First-principles data

Compound & Symmetry & Theory & Remark & E_mix (ref. GaGeSe and AlGeSe, both R3̄m) [meV atom⁻¹] \\
\hline
AlGa₃Ge₄Se₄ & Pm, No. 6 & PBEsol+D3(BJ) & doubtful: it includes the strain energy of another functional's geometry & -1.589 \\